CoGeTe in Pbca, no. 61 | r2SCAN meta-GGA | mean atomic volume: 17.8 Å³ per atom
PtPbBi in F-43m | r2SCAN+rVV10 | mean atomic volume: 25.6 Å³ per atom